Simulation summary

In2O3–Ga2O3–HfO2 glass (63.7 mol% In2O3, 13.3 mol% Ga2O3, 23 mol% HfO2) by r2SCAN+rVV10 (remark: a learned potential made the glass) → mass density 7.037 g/cm3, elastic modulus (E) 115 GPa, mean number of nearest neighbours around a cation 5.55, average bond distance 2.117 angstrom, formation energy per atom -2.09 eV/atom
As38Te15Se47 glass (at.%) by r²SCAN (remark: a learned potential made the glass) → total dielectric constant (electronic + ionic) 14.2
SiO2 glass by HSE (remark: a learned potential made the glass) → calculated band gap (tail states included) 7.14 eV
amorphous Si66B34 oxynitride with 59% N by r2SCAN+rVV10 (remark: a learned potential made the glass) → mass density 2.568 g/cm3, elastic modulus (E) 151 GPa, mean number of nearest neighbours around a cation 3.66, average bond distance 1.628 angstrom, formation energy per atom -1.65 eV/atom
Sb6Se73S21 glass (at.%) by r2SCAN+rVV10 (remark: a learned potential made the glass) → mass density 3.922 g/cm3, elastic modulus (E) 12.1 GPa, average coordination number 2.06, average bond distance 2.346 angstrom, formation energy per atom 0.0695 eV/atom
SiO2–Al2O3 glass (85.1 mol% SiO2, 14.9 mol% Al2O3) by r2SCAN with HSE06's shift (remark: a learned potential made the glass) → calculated Tauc gap energy ET 6.63 eV, refractive index (633 nm) 1.497
HfO2–Al2O3–TiO2–Y2O3 glass (40.8 mol% HfO2, 19.7 mol% Al2O3, 27.6 mol% TiO2, 11.8 mol% Y2O3) by r²SCAN (remark: a learned potential made the glass) → total dielectric constant (electronic + ionic) 18.0
ZrO2–Al2O3–HfO2 glass (52.8 mol% ZrO2, 22.7 mol% Al2O3, 24.5 mol% HfO2) by r2SCAN+rVV10 (remark: a learned potential made the glass) → mass density 5.701 g/cm3, elastic modulus (E) 155 GPa, mean number of nearest neighbours around a cation 5.82, average bond distance 2.031 angstrom, formation energy per atom -3.53 eV/atom
TiO2–ZrO2–SiO2 glass (50 mol% TiO2, 36 mol% ZrO2, 14 mol% SiO2) by r2SCAN+rVV10 (remark: a learned potential made the glass) → mass density 4.275 g/cm3, elastic modulus (E) 118 GPa, mean number of nearest neighbours around a cation 5.68, average bond distance 1.988 angstrom, formation energy per atom -3.37 eV/atom
Ge33Te67 glass (at.%) by r2SCAN+D3 (remark: a learned potential made the glass) → formation energy per atom 0.0520 eV/atom
amorphous Zn41In36Ga16Si7 oxide by r²SCAN (remark: a learned potential made the glass) → total dielectric constant (electronic + ionic) 13.3
SnO2–In2O3–WO3 glass (76 mol% SnO2, 17 mol% In2O3, 7 mol% WO3) by r²SCAN (remark: a learned potential made the glass) → total dielectric constant (electronic + ionic) 17.4
SnO2–ZnO–SiO2–In2O3 glass (73.8 mol% SnO2, 13.3 mol% ZnO, 10.3 mol% SiO2, 2.6 mol% In2O3) by r2SCAN+rVV10 (remark: a learned potential made the glass) → mass density 6.012 g/cm3, elastic modulus (E) 113 GPa, mean number of nearest neighbours around a cation 5.44, average bond distance 2.032 angstrom, formation energy per atom -1.83 eV/atom
As21Se79 glass (at.%) by r2SCAN with HSE06's shift (remark: a learned potential made the glass) → refractive index (1550 nm) 2.750
Si0.59B0.41O1.18N0.41 glass by r²SCAN (remark: a learned potential made the glass) → total dielectric constant (electronic + ionic) 4.44
In2O3–ZnO–ZrO2 glass (57.5 mol% In2O3, 28.3 mol% ZnO, 14.2 mol% ZrO2) by r2SCAN+rVV10 (remark: a learned potential made the glass) → mass density 6.564 g/cm3, elastic modulus (E) 107 GPa, mean number of nearest neighbours around a cation 5.45, average bond distance 2.134 angstrom, formation energy per atom -1.95 eV/atom